Calculated properties

At the rev-vdW-DF2 level, CH$_{3}$OH(ads) → CH$_{3}$O(ads) + H(ads) on MeCp-covered Ir(211) (1.6 MeCp/nm²) (1.82 nm² of surface per periodic cell) (remark: not checked against measurements) shows a reaction energy with each species adsorbed separately of -0.75 eV. At the r2SCAN+rVV10//rev-vdW-DF2 level, the reaction Rh(C2H4)2(Cp)* → Rh(C2H4)(Cp)* + C2H4* on Rh(100) (remark: this method puts whole depositions too far uphill; an adsorbate's ring lies on the surface, and has nearly left its metal; a bond is so stretched that an adsorbate may be little more than its pieces; a pose with a barely broken bond is lower) shows a reaction energy with each species adsorbed separately of -1.02 eV.